Simulation summary

With HSEsol, we obtain for the (11-20) surface of Ba2AgSi (space group R3m, #160) (4.6 Å film) (remark: doubtful: it includes the strain energy of another functional's geometry) an E_surf of 0.56 J m⁻².
Calculations on a Vac_Nb (q = 0) center (site 1 of 4) in Zr3Nb4N7 (space group Cm, #8) (42-atom cell) with r2SCAN meta-GGA yield an average nearest-neighbor outward relaxation at the defect site of 0.010 Å and a maximum host-atom displacement of 0.407 Å.
Calculations on the (10-10) surface of Ca2Cu3Zn (space group P63/mmc, #194) (13.8 Å film) with r2SCAN meta-GGA yield an E_surf of 0.71 J m⁻².
With HSEsol, we obtain for a slab model of the (11-20) surface of PdAgSn2 (about 10 Å thick, with Sb for the outermost Sn) a calculated energy gap of 0.00 eV.